We ran LAK on r2SCAN geometries on an H atom (of a hydroxyl; nearest O at 0.996 and 1.70 Å; its O has Zn at 1.95 Å (which has 4 O), Zn at 2.13 Å (4 O), In at 2.22 Å (6 O)) at interstitial H (charge -1; as a hydroxyl; nearest metals Zn at 2.3 Å, Zn at 2.4 Å, In at 2.5 Å, Ga at 2.6 Å and Ga at 2.8 Å) in amorphous indium gallium zinc oxide with an atomic ratio of In:Ga:Zn = 1:1:2 (remark: such values missed their lab check, which had only other elements; a learned potential made the glass; it may ionize in a larger cell; metals trap two of the electrons, and in HSE06 such forms are almost never as stable as charge +1) and found that its quadrupole coupling C_Q of ²H is 0.197 MHz and its field-gradient asymmetry η is 0.07.